DFT results

Calculations on Sc$_2$Se in P6$_3$mc, No. 186 (in the unit cell of Sc$_2$S) with SCAN yield a density of states within about 0.2 eV of the Fermi level of 0.908 states/eV per atom.